DFT results

With ωB97X-D3(BJ), we obtain for gaseous SiI(NMe2)3 (name: tris(dimethylamino)iodosilane) a Si partial atomic charge (Hirshfeld) of 0.42 e, an I partial atomic charge (Hirshfeld) of -0.18 e and a sum of Hirshfeld atomic charges within each NMe2 ligand of -0.08 e.